First-principles data

At the SevenNet-l3i5+D3(BJ) (machine-learned potential) level, Ru(Ta) (site 2 of 2) in anosovite-type Ta3N5 (1 in every 18 substituted) shows a substitution energy of 5.14 eV.
According to HSE06 hybrid DFT, hafnium zinc carbide (Hf2ZnC) (Cmcm) has a calculated energy band gap of 0.00 eV.
At the DFT-LDA level, neutral P(i) in Al2Ga6P5As3 (Pm) (32-atom supercell, elemental reference states) (remark: doubtful: it includes the strain energy of another functional's geometry) shows a formation enthalpy of 2.54 eV.
According to DFT (PBEsol), B11 AuTi(100) (8.3 Å thick) has a density of electronic states g(E) within roughly 0.2 eV on either side of the Fermi level of 1.067 states/eV per atom.